- AlIn2VO6 (space group R3, #146), Co_V defect, 1 in 4: r2SCAN+rVV10 substitutional energy 3.28 eV
- ordered In0.5Ga0.5Se (space group P-6m2, #187), S_Se defect (site 2 of 4), 1 in 24: PET-OMat-S+D3(BJ) (machine-learned potential) substitutional energy -0.19 eV
- ordered SrGa1.5Al2.5 (space group C222, #21), Ni_Al defect (site 2 of 4), 1 in 15: MACE-MPA-0 (machine-learned potential) substitutional energy -0.50 eV
- InGa3Al2N6 (space group P31m), O substituting for N (next to 1 Al and 3 Ga), 1 in 18: r2SCAN substitutional energy -0.73 eV